Simulation summary

At the MACE-MPA-0 (machine-learned potential) level, ordered K<sub>1.5</sub>Li<sub>0.5</sub>O (Pn-3m) (remark: doubtful: the cell and its end members may not have kept one structure) shows an enthalpy of mixing ΔH<sub>mix</sub> from the Fm-3m end members Li<sub>2</sub>O and K<sub>2</sub>O of 229.8 meV/atom. According to PBEsol, ordered K<sub>1.25</sub>Li<sub>0.75</sub>O (P-43m) (remark: doubtful: the cell and its end members may not have kept one structure) has an enthalpy of mixing ΔH<sub>mix</sub> from the Fm-3m end members Li<sub>2</sub>O and K<sub>2</sub>O of 307.5 meV/atom.